With r2SCAN+U, we obtain for MnSnO<sub>4</sub> (I-4m2, No. 119) a Mn root mean square displacement (1D RMSD) at 298 K of 0.061 Å, a Sn root mean square displacement (1D RMSD) at 298 K of 0.058 Å and an O root mean square displacement (1D RMSD) at 298 K of 0.086 Å.
Calculations on B20-type manganese monogermanide with DFT (r2SCAN) yield a Mn root mean square displacement (1D RMSD) at 298 K of 0.081 Å and a Ge root mean square displacement (1D RMSD) at 298 K of 0.086 Å.
With DFT (r2SCAN), we obtain for GeSi<sub>2</sub>As<sub>4</sub> (I-42m, No. 121) a Ge root mean square displacement (1D RMSD) at 298 K of 0.091 Å, a Si root mean square displacement (1D RMSD) at 298 K of 0.089 Å and an As root mean square displacement (1D RMSD) at 298 K of 0.091 Å.
Calculations on CuAlGeS<sub>4</sub> (I-4, No. 82) with DFT (r2SCAN) yield a Cu root mean square displacement (1D RMSD) at 298 K of 0.118 Å, an Al root mean square displacement (1D RMSD) at 298 K of 0.093 Å, a Ge root mean square displacement (1D RMSD) at 298 K of 0.085 Å and a S root mean square displacement (1D RMSD) at 298 K of 0.094 Å.
Calculations on SrRuOsO6 (P312) with DFT (r2SCAN) yield a Sr root mean square displacement (1D RMSD) at 298 K of 0.090 Å, a Ru root mean square displacement (1D RMSD) at 298 K of 0.070 Å, an Os root mean square displacement (1D RMSD) at 298 K of 0.069 Å and an O root mean square displacement (1D RMSD) at 298 K of 0.091 Å.
With r2SCAN+rVV10, we obtain for LiAlP<sub>2</sub>S<sub>6</sub> (C2/c, No. 15) a Li root mean square displacement (1D RMSD) at 298 K of 0.168 Å, an Al root mean square displacement (1D RMSD) at 298 K of 0.105 Å, a P root mean square displacement (1D RMSD) at 298 K of 0.096 Å and a S root mean square displacement (1D RMSD) at 298 K of 0.110 Å.
Calculations on K<sub>2</sub>TlBr<sub>3</sub> (Immm, No. 71) with r2SCAN+rVV10 yield a K root mean square displacement (1D RMSD) at 298 K of 0.173 Å, a Tl root mean square displacement (1D RMSD) at 298 K of 0.180 Å and a Br root mean square displacement (1D RMSD) at 298 K of 0.176 Å.
Calculations on Pb<sub>3</sub>Zn<sub>3</sub>WO<sub>6</sub>(PO<sub>4</sub>)<sub>2</sub> (P321, No. 150) with DFT (r2SCAN) yield a Pb root mean square displacement (1D RMSD) at 298 K of 0.118 Å, a Zn root mean square displacement (1D RMSD) at 298 K of 0.093 Å, a W root mean square displacement (1D RMSD) at 298 K of 0.085 Å, a P root mean square displacement (1D RMSD) at 298 K of 0.086 Å and an O root mean square displacement (1D RMSD) at 298 K of 0.120 Å.
Calculations on PbCo2(HPO3)3 (Cm) with r2SCAN+U yield a Pb root mean square displacement (1D RMSD) at 298 K of 0.122 Å, a Co root mean square displacement (1D RMSD) at 298 K of 0.087 Å, a H root mean square displacement (1D RMSD) at 298 K of 0.156 Å, a P root mean square displacement (1D RMSD) at 298 K of 0.081 Å and an O root mean square displacement (1D RMSD) at 298 K of 0.115 Å.
Calculations on CuMnTeS (R3m, No. 160) with DFT (r2SCAN) yield a Cu root mean square displacement (1D RMSD) at 298 K of 0.136 Å, a Mn root mean square displacement (1D RMSD) at 298 K of 0.129 Å, a Te root mean square displacement (1D RMSD) at 298 K of 0.121 Å and a S root mean square displacement (1D RMSD) at 298 K of 0.121 Å.
With DFT (r2SCAN), we obtain for BaBiRuO<sub>6</sub> (P312, No. 149) a Ba root mean square displacement (1D RMSD) at 298 K of 0.103 Å, a Bi root mean square displacement (1D RMSD) at 298 K of 0.081 Å, a Ru root mean square displacement (1D RMSD) at 298 K of 0.080 Å and an O root mean square displacement (1D RMSD) at 298 K of 0.105 Å.
Calculations on ordered Hg<sub>0.5</sub>Zn<sub>0.5</sub>Se<sub>0.5</sub>S<sub>0.5</sub> (R3m, No. 160) with r2SCAN+rVV10 yield a Hg root mean square displacement (1D RMSD) at 298 K of 0.187 Å, a Zn root mean square displacement (1D RMSD) at 298 K of 0.134 Å, a Se root mean square displacement (1D RMSD) at 298 K of 0.121 Å and a S root mean square displacement (1D RMSD) at 298 K of 0.140 Å.